Computed values

* rhombohedral NaAgCaPbCl6 in R3, rhombohedral: vdW-DF3-opt1 energy relative to the composition-weighted average of Na2CaPbCl6 and Ag2CaPbCl6 in their R3 forms 2.464 meV atom⁻¹